r²SCAN+U predicts that Zn3CoFe8O16 (R3m) has a net magnetization of 0.00 μ_B/atom.

r2SCAN gives Cr7Se8 (No. 12) a net magnetization of 1.73 μ_B/atom.

r2SCAN gives La4RuAg (F-43m) a net magnetization of 0.00 μ_B/atom.

r2SCAN gives La3CdAlS7 (No. 173) a net magnetization of 0.00 μ_B/atom.

r²SCAN+rVV10 predicts that beta-K2SO4-type thallium selenate has a net magnetization of 0.00 μ_B/atom.

PBEsol predicts that HfRh3B (No. 221) has a net magnetization of 0.00 μ_B/atom.

r2SCAN predicts that Li2BaTe2 (No. 164) has a net magnetization of 0.00 μ_B/atom.

r2SCAN predicts that Pr2PtZn (No. 225) (remark: 4f moments left out) has a net magnetization of 0.00 μ_B/atom.